Calculations on the gas-phase dissociative electron attachment e⁻ + SiMeF → SiMe⁻ + F with r2SCAN-D4//ωB97X-D3(BJ) (remark: not checked against measurements) yield a minimum energy thermochemically required for the reaction at 0 K of 5.21 eV.